Cl substituting for Co at the Σ3 (112)[1-10] symmetric tilt grain boundary in fluorite CoSi2, 0.96 solute atoms/nm² by DFT-r2SCAN → minimum Cl-Si distance 2.18 Å, Bader charge on the chlorine solute -0.96 e, dilation normal to the GB plane relative to the clean GB 0.08 Å